Compound  Space group  Method  Total magnetization excluding the 4f moments of dysprosium [μB per formula unit]  Magnetisation without the dysprosium 4f contribution [T]
GdDyCCl2  P3m1  r2SCAN+rVV10  7  0.74
Li2GdDyF8  #82  r2SCAN  7  0.56